DFT results

crystal & symmetry & system & functional & remark & CBM depth below vacuum [eV] & expt. \\
\hline
tungsten sulfoselenide & P$\bar{3}$m1, No. 164 & sheet, thickness of 2 layers & LAK & - & 4.23 & - \\
CdPTe$_{3}$ & R$\bar{3}$, No. 148 & sheet, 1 monolayer & PW91 & - & 4.40 & - \\
BN & P-6m2 & sheet, 4 layers & rVV10 & doubtful & 1.60 & BN (cubic, F-43m): electron affinity = -0.3 eV \\
chalcopyrite silver thiogallate(110) surface & - & 10.0 Å thick & rev-vdW-DF2 & - & 4.50 & - \\
LaAgZnAs$_{2}$(11$\bar{2}$0) surface & P3m1, No. 156 & 6.4 Å thick & PBE+D3(BJ) & - & 3.45 & - \\
SnGeO4 & - & (001) film, about 8 Å thick ({101} on the underlying tetragonal axes) & LAK & - & 6.07 & - \\
A-type scandia(0001) surface & - & 22.2 Å thick & LDA & - & 3.77 & - \\
GaAlAs2 & Pmn21 & (110) surface, 7.2 Å film & PBE+SOC & - & 3.78 & - \\
SnSi$_{3}$(010) surface & Fmm2, No. 42 & film thickness: 4.8 Å, termination: H & PBE & - & 3.91 & - \\
In$_{3}$GaN$_{4}$(010) surface & Cm, No. 8 & 8.6 Å thick & SCAN & - & 4.85 & - \\
tetragonal scheelite BVO(001) surface & I4$_{1}$/a, No. 88 & 11.6 Å thick & r2SCAN & - & 5.04 & - \\
MgScGaO$_{4}$(11$\bar{2}$0) surface & R3m, No. 160 & 8.2 Å thick & PBE & - & 2.70 & - \\
CdTeMoO$_{6}$ & P$\bar{4}$2$_{1}$m, No. 113 & sheet, thickness of 2 layers & PBE & - & 4.91 & - \\
In$_{2}$GaAs$_{3}$ & - & (11-20) film, approx. thickness: 11 Å, orientation: {110} (parent cubic basis), substitution: P for outermost As & PBE & - & 4.32 & - \\
Sn$_{3}$Ge$_{2}$Si(11$\bar{2}$0) surface & P3m1, No. 156 & film thickness: 6.4 Å, termination: H & PBEsol & - & 3.68 & - \\
Pb3SnO4 & Pm & sheet, 1 layer & LDA & doubtful & 3.01 & - \\